DFT results

r2SCAN+rVV10 with HSE06 band edges predicts that the LaRhO3 (110) (Pnma)/SiO2 (10-10) (P3_221) interface has a ΔEv (LaRhO3 relative to SiO2) of 3.05 eV and a ΔEc (LaRhO3 relative to SiO2) of -2.67 eV.

r2SCAN+rVV10 predicts that a film of ZnIn2Se4 (100) (I-4) on BaSrTi2O6 (110) (I4mm) [perovskite (100)] has a work of interfacial separation of 0.305 J m-2, a minimum atom–atom distance between film and substrate of 3.09 Å and a dipole potential step across the interface of 0.997 eV.

r2SCAN+rVV10 with HSE06 band edges predicts that the ZrS2 (0001) (P-3m1)/AlP (110) (F-43m) interface has a ΔEv (ZrS2 relative to AlP) of -0.462 eV and a ΔEc (ZrS2 relative to AlP) of -1.06 eV.

r²SCAN predicts that ZrSi on BeTe(001) has a specific interfacial energy of 1.14 J m-2.

r²SCAN predicts that Mn2Co3Si in Cmmm has a density of 7.82 g/cm^3, an energy relative to competing phases of 59 meV/atom, an E_coh of 4.53 eV atom⁻¹ and an electronic density of states at the Fermi level N(EF) of 0.41 per eV per atom.

r2SCAN+rVV10 with HSE06 band edges gives the Ga2AsP (100) (P-4m2) [zincblende (110)]/SnO2 (110) (P4_2/mnm) interface a ΔEv (Ga2AsP relative to SnO2) of 2.74 eV and a ΔEc (Ga2AsP relative to SnO2) of 1.64 eV.

r2SCAN+rVV10 predicts that Cd (0001) on a TaN-terminated TaN (10−11) (tungsten carbide structure) substrate has a work of separation (WoS) of 1.46 J m-2, a Wad (capped at 2γ_metal) of 0.919 J m-2, an equilibrium contact angle of 0 degrees and a film–substrate separation of 2.53 Å.

r2SCAN+rVV10 predicts that a film of Pb (111) (Fm-3m) on PrOI (001) (P4/nmm) (remark: this method failed a lab check: work of separation) has a work of interfacial separation of 0.235 J m-2.

r2SCAN+rVV10 with HSE06 band edges predicts that Ag (110) (Fm-3m)/CaPtO3 (010) (Cmcm), coincidence cell 3 (remark: this method failed a lab check: a barrier's change between two metals on one substrate) has a Schottky barrier Φn of 1.41 eV and a Schottky barrier Φp of 1.69 eV.

r²SCAN gives the ZrO2/CoGa interface (remark: a learned potential made the glass; this method failed a lab check: effective work function on HfO₂) an EWF of 3.98 eV.

HSE06 with spin–orbit coupling gives the AlGaN (Al content 12.5%)/AlGaN (Al content 6.25%) heterojunction on a (10−10) GaN substrate a ΔEc (Al0.0625Ga0.9375N relative to Al0.125Ga0.875N) of -0.0636 eV, a theoretical band gap of Al0.125Ga0.875N of 3.42 eV and a theoretical band gap of Al0.0625Ga0.9375N of 3.32 eV.

r²SCAN predicts that MoCoP2 in P6_3/mmc has a magnetic moment of 0.00 μ_B/atom.